We ran transition-state theory on rev-vdW-DF2//r²SCAN+rVV10 (no better than guessing on published processes) on the initial uptake of Hf(NO3)4 after the inhibitor acetylacetone (enol) (100 Pa; a layer with a one-molecule gap in each cell wherever it stays) on bare W(110) versus amorphous Si3N4 with 4.3 NH2 and 4.3 NH per nm² (precursor at 10 Pa) (remark: this method missed its lab check on sticking probabilities; first steps on ideal surfaces, not a film's selectivity; one patch of a glass that a learned potential made; the slab has a lower form; this approach missed its lab check on selectivity; uptake on Si3N4 may be too high; uptake on W(110) may be too high) and found that its log10 of the uptake rate on W(110) over that on Si3N4 (250 °C) is 2.7 and its log10 of the uptake rate on W(110) over that on Si3N4 (350 °C) is 3.4.
We ran scalar-relativistic ωB97M-V on the Na–Ni pair (neutral atoms, isolated) (lowest electronic state found, head-on collision, by centre-of-mass energy) (remark: not checked against measurements) and found that its distance of closest approach (at 1000 eV) is 0.4212 Å and its distance of closest approach (at 3000 eV) is 0.2776 Å.
We ran HSE06 on V_O–H complex near the a-Al2O3/a-InGaZn4O7 interface (0.7 Å into the amorphous Al2O3 from interface 1) (remark: one site in one model; includes a wider rearrangement of the stack; not checked against measurements) and found that its binding energy (positive if bound) relative to a free H atom (charge +1 before and after) is 3.67 eV.
When Si(100)-(2×1), with one H on each dimer atom, after adsorbing 3.4 HF per nm² (1.18 nm² cell) is calculated with r²SCAN+rVV10 (remark: a rebuilt layer, which a real surface needn't reach), the mean Bader charge (added H bonded to 1 Si) is -0.67 e and the mean H-Si bond length (added H bonded to 1 Si) is 1.489 Å.
We ran r2SCAN on a Zn atom (bonded to 3 O at 1.88 Å) in InGaZnO4 (amorphous, low density, 4.75 g/cm³) (defect-free, quenched sample 1) (remark: such values missed their lab check; a learned potential made the glass) and found that its quadrupole coupling C_Q of ⁶⁷Zn is 54.1 MHz and its field-gradient asymmetry η is 0.08.
When tetragonal (P42/nmc) Hf0.5Zr0.5O2:Mn with Mn at a cation-site fraction of 9.38% and compensating V_O at an O-site fraction of 4.69% (stress-free, one quasi-random Zr15Hf14Mn3O61 cell) is calculated with HSE06 on r²SCAN+rVV10 geometries (remark: the same calculation in r2SCAN+rVV10 missed its lab check; the tetragonal cell is distorted, and is tetragonal only on average; an electronic state is unsure), the energy relative to the polar Pca21 phase is -30.1 meV per formula unit.
We ran ωB97M-V/SMD//B3LYP-D4 with no outer waters on the aqueous species Fe(CH4N2O)(H2O)5³⁺ (octahedral, sextet, ligand bound by 1 carbonyl O; ligand, in any protonation state: urea) and found that its Wiberg bond order from Fe to the ligand's carbonyl O is 0.44, its lowest Wiberg bond order from Fe to water is 0.23 and its highest Wiberg bond order from Fe to water is 0.25.
We ran r²SCAN+rVV10 on a surface Mo atom (bonded to 10 Mo, and to O of the adsorbate; level with the adsorbate-free surface's top heavy atom; one of 3 alike) beside intact adsorbed tBuCOOH on clean Mo(110) (coverage 0.89 per nm²) and found that its shortest bond length Mo-Mo is 2.64 Å, its longest bond length Mo-Mo is 3.17 Å and its bond length Mo-O (to the adsorbate) is 2.19 Å.